DFT results

crystal & symmetry & case & theory & remark & result \\
\hline
Mo & Im$\bar{3}$m, No. 229 & unsupported 0.67-nm-thick nanosheet with (110) faces, made, 3 atomic layers thick, top surface covered by an ordered fluorine overlayer at 7.1 atoms nm⁻², T = 300 K, current ∥ [1$\bar{1}$$\bar{1}$] & DFT-r2SCAN & not checked against measurements & ballistic conductance per unit width 8.29 G₀/nm; area-specific ballistic conductance G$_{bal}$/A 0.959 ×10¹⁵ S/m²; ballistic conductance per unit area relative to bulk 0.797; CRTA conductivity divided by the bulk value at identical τ 0.537; ballistic conductance relative to the clean film along the same crystal direction 0.616 \\
Ir & Fm$\bar{3}$m, No. 225 & unsupported 1.09-nm-thick nanosheet with (110) faces, made, 8 atomic layers thick, top surface covered by an ordered chlorine overlayer at 9.5 atoms nm⁻², T = 300 K, current ∥ [001] & PBEsol on rescaled r2SCAN geometries & not checked against measurements; functionals differ widely on its moments; the adsorbed atoms are so close that they probably repel and overlap & ballistic conductance per width G/W at -0.2 eV relative to the Fermi level 12.7 G₀/nm; ballistic conductance per width G/W at -0.1 eV relative to the Fermi level 13.1 G₀/nm; ballistic conductance per width G/W at +0.1 eV relative to the Fermi level 15.2 G₀/nm; ballistic conductance per width G/W at +0.2 eV relative to the Fermi level 15.4 G₀/nm \\
Au & Fm$\bar{3}$m, No. 225 & unsupported 1.43-nm-thick nanosheet with (111) faces, made, thickness 6 ML, temperature 300 K, current direction [1$\bar{2}$1] & DFT-r2SCAN & not checked against measurements & ballistic conductance per width G/W at -0.2 eV relative to the Fermi level 15.2 G₀/nm; ballistic conductance per width G/W at -0.1 eV relative to the Fermi level 15.5 G₀/nm; ballistic conductance per width G/W at +0.1 eV relative to the Fermi level 15.6 G₀/nm; ballistic conductance per width G/W at +0.2 eV relative to the Fermi level 15.8 G₀/nm \\
AlCo & Pm$\bar{3}$m, No. 221 & unsupported 1.8-nm-thick nanosheet with (110) faces, made, thickness 9 ML, temperature 300 K, current direction [1$\bar{1}$0] & RPBE on rescaled PBEsol geometries & not checked against measurements & ballistic conductance per unit width 7.90 G₀/nm; area-specific ballistic conductance G$_{bal}$/A 0.335 ×10¹⁵ S/m²; ballistic conductance per unit area relative to bulk 0.799; CRTA conductivity divided by the bulk value at identical τ 0.657 \\
RuAl & Pm-3m & free-standing 0.43 nm thick (111) film, 5 atomic layers, both faces Al-terminated, 300 K, current along [1-21] & RPBE on rescaled r2SCAN geometries & not checked against measurements; functionals differ widely on its moments & ballistic conductance per unit width 3.95 G₀/nm; area-specific ballistic conductance G$_{bal}$/A 0.702 ×10¹⁵ S/m²; ballistic conductance per unit area relative to bulk 0.527; CRTA conductivity divided by the bulk value at identical τ 0.317 \\
Cu & Fm-3m & free-standing 0.76 nm thick (110) film, 6 atomic layers, with 5.5 H atoms/nm² adsorbed in an ordered layer on the top face, 300 K, current along [1-10] & RPBE on rescaled r2SCAN geometries & not checked against measurements & ballistic conductance per unit width 7.28 G₀/nm; area-specific ballistic conductance G$_{bal}$/A 0.723 ×10¹⁵ S/m²; ballistic conductance per unit area relative to bulk 0.647; CRTA conductivity divided by the bulk value at identical τ 0.515; ballistic conductance relative to the clean film along the same crystal direction 0.584 \\
TiSi$_2$ & Fddd, No. 70 & unsupported 0.21-nm-thick nanosheet with (001) faces, made, 1 atomic layer thick, T = 300 K, transport along [1$\bar{1}$0], axes chosen so that a < b < c & PBEsol on rescaled r2SCAN geometries & not checked against measurements & ballistic conductance per width G/W at -0.2 eV relative to the Fermi level 4.36 G₀/nm; ballistic conductance per width G/W at -0.1 eV relative to the Fermi level 4.16 G₀/nm; ballistic conductance per width G/W at +0.1 eV relative to the Fermi level 3.39 G₀/nm; ballistic conductance per width G/W at +0.2 eV relative to the Fermi level 3.40 G₀/nm \\
NbP & I41md & free-standing 1.17 nm thick (100) film, 7 atomic layers, 300 K, current along [001] & DFT-r2SCAN & not checked against measurements; magnetic here, unlike the bulk, perhaps spuriously; functionals differ widely on its moments & ballistic conductance per width G/W at -0.2 eV relative to the Fermi level 2.26 G₀/nm; ballistic conductance per width G/W at -0.1 eV relative to the Fermi level 2.75 G₀/nm; ballistic conductance per width G/W at +0.1 eV relative to the Fermi level 1.17 G₀/nm; ballistic conductance per width G/W at +0.2 eV relative to the Fermi level 1.22 G₀/nm \\
Al & Fm-3m & free-standing 1.83 nm thick (110) film, 13 atomic layers, 300 K, current along [001] & DFT-r2SCAN & not checked against measurements & ballistic conductance per width G/W at -0.2 eV relative to the Fermi level 26.5 G₀/nm; ballistic conductance per width G/W at -0.1 eV relative to the Fermi level 27.6 G₀/nm; ballistic conductance per width G/W at +0.1 eV relative to the Fermi level 29.5 G₀/nm; ballistic conductance per width G/W at +0.2 eV relative to the Fermi level 29.6 G₀/nm \\
Al3Sc & Pm-3m & free-standing 0.61 nm thick (100) film, 3 atomic layers, both faces Al-terminated, 300 K, current along [010] & PBEsol on rescaled r2SCAN geometries & not checked against measurements & ballistic conductance per width G/W at -0.2 eV relative to the Fermi level 8.27 G₀/nm; ballistic conductance per width G/W at -0.1 eV relative to the Fermi level 7.25 G₀/nm; ballistic conductance per width G/W at +0.1 eV relative to the Fermi level 4.06 G₀/nm; ballistic conductance per width G/W at +0.2 eV relative to the Fermi level 3.82 G₀/nm \\
WC & P-6m2 & free-standing 1.75 nm thick (11-20) film, 12 atomic layers, 300 K, current along [0001] & PBEsol on rescaled r2SCAN geometries & not checked against measurements; functionals differ widely on its moments & ballistic conductance per unit width 8.32 G₀/nm; area-specific ballistic conductance G$_{bal}$/A 0.370 ×10¹⁵ S/m²; ballistic conductance per unit area relative to bulk 1.51; CRTA conductivity divided by the bulk value at identical τ 1.03 \\
AlPt & P2$_1$3, No. 198 & unsupported 0.73-nm-thick nanosheet with (100) faces, made, 6 atomic planes, Al/Pt-terminated top and bottom, each cut 0.92 Å above the next Al/Pt plane, 300 K, J ∥ higher-σ in-plane <100> axis & RPBE on rescaled r2SCAN geometries & not checked against measurements & ballistic conductance per unit width 4.68 G₀/nm; area-specific ballistic conductance G$_{bal}$/A 0.489 ×10¹⁵ S/m²; ballistic conductance per unit area relative to bulk 2.11; CRTA conductivity divided by the bulk value at identical τ 1.89 \\
AlTi & P4/mmm, No. 123 & unsupported 3.05-nm-thick nanosheet with (001) faces, made, indices of the four-atom cell, 15 atomic layers, both faces Al-terminated, 300 K, current along [100] & DFT-r2SCAN & not checked against measurements & ballistic conductance per unit width 28.5 G₀/nm; area-specific ballistic conductance G$_{bal}$/A 0.724 ×10¹⁵ S/m²; ballistic conductance per unit area relative to bulk 0.849; CRTA conductivity divided by the bulk value at identical τ 0.780 \\
Nb & Im$\bar{3}$m, No. 229 & unsupported 2.97-nm-thick nanosheet with (111) faces, made, thickness 31 ML, temperature 300 K, current direction [1$\bar{2}$1] & RPBE on rescaled r2SCAN geometries & not checked against measurements; a slightly lower magnetic state may exist & ballistic conductance per unit width 27.6 G₀/nm; area-specific ballistic conductance G$_{bal}$/A 0.714 ×10¹⁵ S/m²; ballistic conductance per unit area relative to bulk 0.387; CRTA conductivity divided by the bulk value at identical τ 0.172 \\
Al$_2$Cu & I4/mcm, No. 140 & unsupported 0.57-nm-thick nanosheet with (110) faces, made, 5 atomic planes, both surfaces truncated at the Al plane 1.35 Å above the next Al plane, ordered array of 4.9 F adatoms per nm² on the upper surface, current in the [1$\bar{1}$$\bar{1}$] direction at 300 K & RPBE on rescaled r2SCAN geometries & not checked against measurements & ballistic conductance per unit width 4.93 G₀/nm; area-specific ballistic conductance G$_{bal}$/A 0.663 ×10¹⁵ S/m²; ballistic conductance per unit area relative to bulk 0.682; CRTA conductivity divided by the bulk value at identical τ 0.420; ballistic conductance relative to the clean film along the same crystal direction 0.633 \\
TiSi & Pnma, No. 62 & unsupported 0.33-nm-thick nanosheet with (100) faces, made, 4-atomic-layer slab, both surfaces Ti-terminated, unrelaxed spacing of 0.86 Å to the subsurface Si layer, T = 300 K, transport along [010] & RPBE on rescaled r2SCAN geometries & not checked against measurements; very sensitive to the Fermi level & ballistic conductance per unit width 1.09 G₀/nm; area-specific ballistic conductance G$_{bal}$/A 0.256 ×10¹⁵ S/m²; ballistic conductance per unit area relative to bulk 1.01; CRTA conductivity divided by the bulk value at identical τ 0.691 \\
MoP & P-6m2 & free-standing 3.02 nm thick (0001) film, 19 atomic layers, both faces P-terminated, 300 K, current along [1-100] & DFT-r2SCAN & not checked against measurements & ballistic conductance per width G/W at -0.2 eV relative to the Fermi level 19.9 G₀/nm; ballistic conductance per width G/W at -0.1 eV relative to the Fermi level 19.6 G₀/nm; ballistic conductance per width G/W at +0.1 eV relative to the Fermi level 22.3 G₀/nm; ballistic conductance per width G/W at +0.2 eV relative to the Fermi level 22.7 G₀/nm \\
AlRh & Pm$\bar{3}$m, No. 221 & unsupported 2.32-nm-thick nanosheet with (110) faces, made, thickness 11 ML, temperature 300 K, current direction [1$\bar{1}$0] & DFT-r2SCAN & not checked against measurements & ballistic conductance per width G/W at -0.2 eV relative to the Fermi level 10.3 G₀/nm; ballistic conductance per width G/W at -0.1 eV relative to the Fermi level 10.3 G₀/nm; ballistic conductance per width G/W at +0.1 eV relative to the Fermi level 11.0 G₀/nm; ballistic conductance per width G/W at +0.2 eV relative to the Fermi level 12.4 G₀/nm \\
NiSi$_2$ & Fm$\bar{3}$m, No. 225 & unsupported 1.86-nm-thick nanosheet with (111) faces, made, 18-atomic-layer slab, both surfaces Si-terminated, unrelaxed spacing of 0.78 Å to the subsurface Ni layer, T = 300 K, transport along [10$\bar{1}$] & RPBE on rescaled r2SCAN geometries & not checked against measurements & ballistic conductance per width G/W at -0.2 eV relative to the Fermi level 10.8 G₀/nm; ballistic conductance per width G/W at -0.1 eV relative to the Fermi level 11.9 G₀/nm; ballistic conductance per width G/W at +0.1 eV relative to the Fermi level 13.3 G₀/nm; ballistic conductance per width G/W at +0.2 eV relative to the Fermi level 13.4 G₀/nm \\
IrSi & Pnma, No. 62 & unsupported 0.83-nm-thick nanosheet with (100) faces, made, 9-atomic-layer slab, both surfaces Si-terminated, unrelaxed spacing of 1.00 Å to the subsurface Ir layer, T = 300 K, transport along [001] & PBEsol on rescaled r2SCAN geometries & not checked against measurements & ballistic conductance per width G/W at -0.2 eV relative to the Fermi level 7.41 G₀/nm; ballistic conductance per width G/W at -0.1 eV relative to the Fermi level 6.44 G₀/nm; ballistic conductance per width G/W at +0.1 eV relative to the Fermi level 6.53 G₀/nm; ballistic conductance per width G/W at +0.2 eV relative to the Fermi level 6.42 G₀/nm \\
Ta & Im$\bar{3}$m, No. 229 & unsupported 0.7-nm-thick nanosheet with (110) faces, made, 3 atomic layers thick, top surface covered by an ordered nitrogen overlayer at 6.5 atoms nm⁻², T = 300 K, current ∥ [1$\bar{1}$$\bar{1}$] & DFT-r2SCAN & not checked against measurements & ballistic conductance per width G/W at -0.2 eV relative to the Fermi level 8.03 G₀/nm; ballistic conductance per width G/W at -0.1 eV relative to the Fermi level 8.22 G₀/nm; ballistic conductance per width G/W at +0.1 eV relative to the Fermi level 7.57 G₀/nm; ballistic conductance per width G/W at +0.2 eV relative to the Fermi level 8.31 G₀/nm \\
ZrN & Fm$\bar{3}$m, No. 225 & unsupported 0.69-nm-thick nanosheet with (100) faces, made, thickness 3 ML, temperature 300 K, current direction [011] & RPBE on rescaled r2SCAN geometries & not checked against measurements & ballistic conductance per unit width 8.74 G₀/nm; area-specific ballistic conductance G$_{bal}$/A 0.978 ×10¹⁵ S/m²; ballistic conductance per unit area relative to bulk 0.879; CRTA conductivity divided by the bulk value at identical τ 0.781 \\
Pt & Fm$\bar{3}$m, No. 225 & unsupported 0.69-nm-thick nanosheet with (110) faces, made, thickness 5 ML, temperature 300 K, current direction [1$\bar{1}$0] & PBEsol + non-self-consistent spin-orbit coupling & not checked against measurements & ballistic conductance per unit width 13.0 G₀/nm; area-specific ballistic conductance G$_{bal}$/A 1.45 ×10¹⁵ S/m²; ballistic conductance per unit area relative to bulk 0.825; CRTA conductivity divided by the bulk value at identical τ 0.616 \\
CoSi$_2$ & Fm$\bar{3}$m, No. 225 & unsupported 1.24-nm-thick nanosheet with (100) faces, made, 9-atomic-layer slab, Si termination on both surfaces, ordered Cl overlayer adsorbed on the upper one at a coverage of 7.1 atoms/nm², 300 K, current ∥ [011] & RPBE on rescaled r2SCAN geometries & not checked against measurements & ballistic conductance per unit width 12.5 G₀/nm; area-specific ballistic conductance G$_{bal}$/A 0.771 ×10¹⁵ S/m²; ballistic conductance per unit area relative to bulk 0.984; CRTA conductivity divided by the bulk value at identical τ 0.776; ballistic conductance relative to the clean film along the same crystal direction 0.904 \\